{"compound": "AgCY₂", "space_group": "R3̄m", "method": "AM05", "computed bandgap [eV]": 0.00}
{"compound": "CNTi₂Zr₂", "space_group": "Cmmm", "method": "DFT (PBEsol)", "computed bandgap [eV]": 0.00}
{"compound": "BaO₆Ta₂", "space_group": "P3̄1m", "system": "biaxially strained by +1.5% in the (112̄0) plane", "lab value": "unstrained BaO6Ta2 (orthorhombic): band gap = 4.1 eV", "method": "DFT (PBEsol)", "computed bandgap [eV]": 4.30}
{"compound": "Cd₂O₇P₂", "space_group": "C2/m", "method": "GW (G0W0 from HSE06)", "computed bandgap [eV]": 6.11}
{"compound": "HfMo", "space_group": "Cmme", "system": "with the lattice vectors of TiMo", "method": "DFT (PBEsol)", "computed bandgap [eV]": 0.00}
{"compound": "AgAl", "space_group": "Cmcm", "system": "with the lattice vectors of AgSn", "method": "DFT (PBEsol)", "computed bandgap [eV]": 0.00}
{"compound": "CdCu₂S₃SnTe", "space_group": "Cm", "method": "hybrid DFT (HSE06)", "computed bandgap [eV]": 0.87}
{"compound": "ScCu2YO4", "space_group": "P-3m1", "method": "DFT (PBEsol)", "computed bandgap [eV]": 2.46}